Computed values

When a Zn atom (bonded to 4 O; 3.43 Å from the defect) at an O vacancy holding two H (charge +2; as one H on metal and a hydroxyl; the missing O was bonded to 2 Ga and 1 Zn; nearest metals Ga at 1.7 Å, Ga at 1.9 Å, In at 4.0 Å, Ga at 4.0 Å and Zn at 4.2 Å) in InGaZnO4 (amorphous, low density, 5.24 g/cm³) is calculated with LAK on r²SCAN geometries (remark: such values missed their lab check; a learned potential made the glass), the quadrupole coupling C_Q of ⁶⁷Zn is 23.2 MHz.